DFT results

| crystal | case | method | remark | molecular ΔE_ads (negative for binding) [eV] |
|---|---|---|---|---|
| OH-terminated amorphous SiO2 (4.1 OH nm⁻²) | bis(1-dimethylamino-2-propoxo)nickel adsorbed, 1.45 nm² cell | rev-vdW-DF2//r²SCAN+rVV10 | not checked against measurements; one patch of a glass that a learned potential made; the slab has a lower form | -1.84 |
| bare W(110) | methoxo(methyl)bis(methylcyclopentadienyl)hafnium adsorbed on a full inhibitor layer of butanethiol (bound by BuSH → C4H9S* + ½ H2; 6.1 per nm²), less one molecule per cell,, 1.48 nm² cell | rev-vdW-DF2//r²SCAN+rVV10 | not checked against measurements; the reference layer relaxed to a lower form | -0.63 |
| TiN(111), with a full layer of F in the places of the next N | tetrakis(ethylmethylamido)hafnium adsorbed, 0.93 nm² cell | RPBE//r²SCAN+rVV10 | not checked against measurements; crowded by its periodic images | 0.62 |
| bare ruthenium(0001) | (cyclopentadienyl)tris(dimethylamido)hafnium adsorbed on a full inhibitor layer of butyltrihydroxysilane (bound by Si(nBu)(OH)3 → SiC4H11O3* + ½ H2; 5.1 per nm²), less one molecule per cell,, 1.57 nm² cell | rev-vdW-DF2//r²SCAN+rVV10 | not checked against measurements; the reference layer relaxed to a lower form | -0.61 |